DFT results

[HSEsol] tin mercury sulfide SnHgS2 [R3m]: computed minimum direct band gap = 1.657 eV
[DFT (PBEsol)] (11-20)-oriented AlB2-type NbB2 surface, 10.8 Å film: workfunction = 4.87 eV [measured: NbB2 (P6/mmm): work function = 4.03 eV (extrapolated to 0 K from linear high-temperature dependence)]
[DFT (PBE)] ordered AlTe0.5Se0.5, ultrathin sheet (remark: doubtful): valence band maximum below the vacuum level = 5.13 eV
[DFT (LDA)] lithium iron nickel oxide Li2FeNiO4 [I-4m2], neutral Fe_Li (site 1 of 2), 32-atom cell: average nearest-neighbor outward relaxation at the defect site = -0.112 Å, maximum host-atom displacement = 0.178 Å
[PET-OMat-S (machine-learned potential)] (010)-oriented ordered Ta0.6Nb0.4C surface [Immm], 8.9 Å film: surface energy per unit area = 1.15 J/m2
[DFT (PBEsol)] titanium silicide TiSi [Cmmm], (010) face, 6.3 Å film: electronic DOS in a window of about ±0.2 eV centered on the Fermi energy = 0.753 states/eV per atom
[DFT (PBE)] CuPt-ordered In0.5Al0.5P [R3m]: lattice constant a = 4.048 Å, unit cell dimension c = 19.87 Å
[DFT (PBEsol)] lanthanum yttrium oxide LaY3O6 [P3m1], neutral La_Y (site 3 of 3), 30-atom cell: computed largest gap near EF = 4.044 eV, computed electronic gap between occupied and empty levels = 4.044 eV
[DFT (PBEsol)] Y2ScAlO6 [P-6m2], neutral Li interstitial, 30-atom cell: highest spin magnetic moment among all atomic sites = 0.179 μB
[DFT (PBE)] (100)-oriented intermetallic AlMo surface [Cmmm], 9.9 Å film: workfunction = 3.94 eV
[DFT (PBEsol)] cubic TiAl3: electronic DOS in a window of about ±0.4 eV centered on the Fermi energy = 0.539 states/eV per atom
[DFT (PBE)] GeSi5 [P-1], P_Ge, 1 in 4 (remark: doubtful: it includes the strain energy of another functional's geometry): energy of substitution = 0.21 eV
[DFT (PBE)] BAs, O_As in a sheet, 1 in 16: highest spin magnetic moment among all atomic sites = 0.185 μB
[DFT (PBEsol)] intermetallic YNi3Rh2 [P6/mmm]: total magnetic moment per atom = 0.13 μB/atom
[DFT (PBE)] barium silicide BaSi2 [P6/mmm], (11-20) face, 16.4 Å film: workfunction = 3.08 eV
[DFT (PBE)] TiSiGe [P2/c], neutral Ti_Si, 24-atom cell, from the pure elements (remark: doubtful: it includes the strain energy of another functional's geometry): defect formation enthalpy ΔHf = 0.78 eV
[DFT (PBE)] intermetallic In3W [Fm-3m]: mean atomic volume = 21.7 Å³ per atom
[HSE06@PBE] 3R-GaSe, ultrathin sheet, 3 layers: valence band maximum below the vacuum level = 5.64 eV [measured: GaSe (phase not stated): ionisation energy = 5.4 eV]
[DFT (PBE)] Li6Hf2O7 [C2/c], Ti substituting for Hf, 1 in 4: lattice constant a = 10.33 Å, b = 5.931 Å, unit cell dimension c = 10.07 Å, average distance from the dopant site to its 6 nearest neighbors = 2.014 Å, per-atom volume change ΔV/V0 = -2.864 %
[optB88-vdW] CaCuO2 [P4/mmm], neutral Ca-on-Cu antisite, 32-atom cell, from the pure elements (remark: doubtful: it includes the strain energy of another functional's geometry): defect formation enthalpy ΔHf = -2.47 eV
[HSE06@PBE] ordered GaSe0.5S0.5 [P3m1], ultrathin sheet, 2 layers (remark: doubtful): E_vac − E_CBM = 3.43 eV
[PBE+D3(BJ)] (0001)-oriented beta-Si3N4 surface, 4.4 Å film: E_vac − E_CBM = 4.41 eV [measured: Si3N4 (amorphous): electron affinity = 2.1 eV]
[DFT (PBEsol)] (111)-oriented intermetallic LuIn3 surface [Pm-3m], 7.8 Å film: surface energy per unit area = 0.85 J/m2
[SevenNet-0 (machine-learned potential)] 2H-SiC [P63mc], Al_Si, 1 in 18: energy of substitution = 0.73 eV
[hybrid DFT (HSE06)] CuC2N2S2 [P-1], ultrathin sheet, 2 layers (remark: not the ground state): total magnetic moment per atom = 0.14 μB/atom
[DFT (PBE)] Sb2SeTe2, ultrathin sheet, under +0.75% of biaxial strain in its plane (remark: doubtful): E_vac − E_CBM = 4.69 eV
[DFT (LDA)] (100)-oriented TiBrCl surface [P4/nmm], 4.4 Å film: highest spin magnetic moment among all atomic sites = 1.408 μB
[DFT (PBE)] ordered Al0.5Ga0.5P0.5As0.5 [Cm]: E_form = -0.46 eV per atom
[DFT (LDA)] VSSe [P63mc], P_S, 1 in 8 (remark: doubtful: it includes the strain energy of another functional's geometry): energy of substitution = 1.56 eV
[DFT (PBE)] (110)-oriented L10 FePt surface, 9.5 Å film: electronic DOS in a window of about ±0.2 eV centered on the Fermi energy = 0.895 states/eV per atom, highest spin magnetic moment among all atomic sites = 3.033 μB
[DFT (LDA)] cobalt nickel silicide CoNiSi4 [Pmmn], (100) face, 7.5 Å film: electronic DOS in a window of about ±0.2 eV centered on the Fermi energy = 0.403 states/eV per atom
[DFT (PBEsol)] HfTiGe2 [Amm2]: electronic DOS in a window of about ±0.4 eV centered on the Fermi energy = 0.518 states/eV per atom